* Hf2Se7Ta2Te in Pm, #6, neutral vacant Se site (VSe) (site 3 of 7), vs. pure elements, 24 atoms/cell: r2SCAN-L (remark: doubtful: it includes the strain energy of another functional's geometry) formation energy 2.2 eV